TiNi (P4/nmm) | DFT (PBEsol) | density of states at the Fermi level 1.148 states/eV per atom | mean Fermi velocity 2.061 10⁵ m/s
1T-titanium ditelluride | r²SCAN+rVV10 | density of states at the Fermi level 0.422 states/eV per atom | mean Fermi velocity 3.843 10⁵ m/s
Mo1 Ti1 (No. 65) | rVV10 | density of states at the Fermi level 1.209 states/eV per atom | mean Fermi velocity 4.357 10⁵ m/s
Co1 Rh1 (No. 187) | DFT (PBE) | density of states at the Fermi level 1.016 states/eV per atom | mean Fermi velocity 3.771 10⁵ m/s | spin polarisation near the Fermi level -28.64 % | largest spin moment on one atom 1.959 μB